Si3Ge (P-4m2) doped with indium to 7.5×10²⁰ cm⁻³ (2.08% of the silicon sites) (ordered alloy, periodic array of neutral dopants, site beside 2 Si and 2 Ge, at the undoped r2SCAN lattice, site symmetry mm2, no spin-orbit coupling) was studied in HSE06 on r2SCAN geometries (remark: not checked against measurements; another form is close in energy, and other methods may prefer it), where its free-hole count per dopant equals 1.
Within TASK on r2SCAN geometries, Si3Ge (P-4m2) with B on 4.17% of the Si sites (1.5×10²¹ cm⁻³) (ordered alloy, periodic array of neutral dopants, site beside 4 Si, at the undoped r2SCAN lattice, site symmetry -42m, no spin-orbit coupling) (remark: not checked against measurements; another form is close in energy, and other methods may prefer it) is found to have a free-hole count per dopant of 1.